LDA gives SrPdP in I41md (-1.5% uniaxial strain along [100]) a volume of 20 Å³ per atom.